Calculated properties

Compound & Case & Theory & Remark & Result \\
\hline
amorphous SiO2 with 4.1 OH per nm² & reaction O-H* + AlMe2(OiPr) → O-AlMe2* + iPrOH (AlMe2(OiPr) = isopropoxodimethylaluminium) at a full inhibitor layer of bis(dimethylamino)dimethylsilane (bound by SiMe2(NMe2)2 + H* → SiC4H12N* + C2H7N; 2.1 per nm²), 1.45 nm² cell, gas at 10 Pa & transition-state theory on r2SCAN+rVV10 & not checked against measurements; from a constrained structure, not a true saddle; one patch of a glass that a learned potential made; the slab has a lower form; the top may be a constrained point on the way into the layer; with estimated vibrations & E$_a$(from adsorbed state, 250 °C) in the Arrhenius rate law 0.71 eV; log10 of the pre-exponential factor for the reaction from the adsorbed state in s⁻¹ at 250 °C 13.1; log10 of the forward rate constant from the adsorbed state (s⁻¹) at 250 °C 6.2; lg(k$_{rev}$/s⁻¹), T = 250 °C 6.3; log10 γ (γ = reaction probability per collision) at 250 °C -1.5 \\
monoclinic HfO2(001) on amorphous SiO2 & O atom (bonded to 3 Si at 1.82 to 1.83 Å; 5.0 Å from the defect's centre; 3.3 Å into the amorphous SiO2 from the interface) at an O vacancy (charge +2; 0.5 Å into the monoclinic HfO2 from the interface) in a stack & PBEsol ΔSCF on HSE06 geometries & atoms' shifts narrowly missed their lab check; one small model of the interface; atoms move off their sites; not converged with the cell's size & O 1s core-level shift relative to the same atom in the defect-free structure 2.41 eV; O 1s binding-energy shift excluding final-state screening, vs. the same atom with no defect 3.00 eV \\